Simulation summary

ordered In0.5Ga0.5P in P3m1; GW (G0W0 from LDA); theoretical band gap: 1.04 eV; vs expt.: In0.5Ga0.5P (phase not stated): band gap 1.83 eV (p-type layer in tandem cell)